DFT results

rev-vdW-DF2 gives Bi2OSe2 in P4/nmm a theoretical band gap of 0.79 eV.
DFT-r2SCAN gives Ag3AsS4 in Pmn2_1 a density of 4.84 g/cm³, an energy above competing phases of -2 meV/atom and a cohesive energy of 3.06 eV/atom.
G0W0 from r2SCAN (with r2SCAN's spin-orbit coupling added) gives Ga2GeI8 in C2/m a theoretical least direct gap by G0W0 with spin-orbit coupling of 3.32 eV and a theoretical excess of the least direct gap over the band gap by G0W0 with spin-orbit coupling of 0.19 eV.
the study of a defect (r2SCAN, against HSE06's band edges) gives the C interstitial in Hf3GeO8 in I-42m a defect's formation energy in mid-gap, under the growth that favours it of 4.98 eV and an interstitial's formation energy in mid-gap, from its element of 4.98 eV.